Computed values

We ran DFT-HSE06 on ZnZrN2 (space group Pna21, orthorhombic) and found that its calculated bandgap is 3.75 eV.